Simulation summary

Eu2H2BrCl in P4mm was studied in r²SCAN, where its first-neighbor distance r(Eu–H) equals 2.43 Å, its first-neighbor distance r(Eu–Cl) equals 3.04 Å and its first-neighbor distance r(Eu–Br) equals 3.13 Å. Within r²SCAN, Sr6Sn5N2 in Pmmn is found to have a first-neighbor distance r(Sn–N) of 2.10 Å, a first-neighbor distance r(Sr–N) of 2.42 Å, a dNN(Sn–Sn) of 2.85 Å and a first-neighbor distance r(Sr–Sn) of 3.22 Å. Within r²SCAN, ScMg2Zr2 in I4/mmm is found to have a dNN(Mg–Mg) of 3.11 Å, a first-neighbor distance r(Mg–Zr) of 3.19 Å and a dNN(Sc–Sc) of 3.19 Å. Within r²SCAN, V3MoB4 in Pmm2 is found to have a dNN(B–B) of 1.80 Å, a first-neighbor distance r(V–B) of 2.24 Å and a first-neighbor distance r(Mo–B) of 2.28 Å. Within r2SCAN+U, CuCoF5 in Immm is found to have a first-neighbor distance r(Co–F) of 1.76 Å and a first-neighbor distance r(Cu–F) of 1.79 Å. Li4O(CO3) in Cm was studied in r²SCAN, where its first-neighbor distance r(C–O) equals 1.28 Å and its first-neighbor distance r(Li–O) equals 1.83 Å. EuZnIO6 in P312 was studied in r²SCAN, where its first-neighbor distance r(I–O) equals 1.88 Å, its first-neighbor distance r(Zn–O) equals 2.08 Å and its first-neighbor distance r(Eu–O) equals 2.36 Å. Within r²SCAN, Mg2IrBi in P4/mmm is found to have a first-neighbor distance r(Mg–Ir) of 2.68 Å and a dNN(Bi–Bi) of 3.19 Å. Within r²SCAN, YTi2CoIr in I4mm is found to have a first-neighbor distance r(Co–Ir) of 2.38 Å, a first-neighbor distance r(Ti–Co) of 2.43 Å and a first-neighbor distance r(Y–Ir) of 3.15 Å. ScZn2 in P63/mmc was studied in r²SCAN, where its dNN(Zn–Zn) equals 2.54 Å and its first-neighbor distance r(Sc–Zn) equals 3.00 Å. RbNaHg2Sb2 in P-3m1 was studied in r2SCAN+rVV10, where its first-neighbor distance r(Hg–Sb) equals 2.81 Å, its first-neighbor distance r(Na–Hg) equals 3.25 Å and its first-neighbor distance r(Rb–Sb) equals 3.76 Å. Mg10FeO11 in P-1 was studied in r2SCAN+U, where its first-neighbor distance r(Mg–O) equals 2.07 Å and its first-neighbor distance r(Fe–O) equals 2.10 Å. Ag4SeF in P21/m was studied in r²SCAN, where its first-neighbor distance r(Ag–F) equals 2.21 Å and its first-neighbor distance r(Ag–Se) equals 2.58 Å. PdPtAuB in R3m was studied in r²SCAN, where its first-neighbor distance r(Pt–B) equals 2.09 Å, its first-neighbor distance r(Pd–B) equals 2.22 Å and its first-neighbor distance r(Pd–Au) equals 2.82 Å. Within r²SCAN, Sc2Fe2C3 in C2/m is found to have a first-neighbor distance r(Fe–C) of 1.87 Å and a first-neighbor distance r(Sc–C) of 2.25 Å. RbCeGaSe4 in P21/m was studied in r2SCAN+rVV10, where its first-neighbor distance r(Ga–Se) equals 2.36 Å, its first-neighbor distance r(Ce–Se) equals 2.85 Å and its first-neighbor distance r(Rb–Se) equals 3.31 Å.